First-principles data

With r2SCAN meta-GGA, we obtain for a (110)-oriented surface of Ta₂ReOs₄GeB₂ [P4/mbm, #127] a surface energy of 2.57 J/m².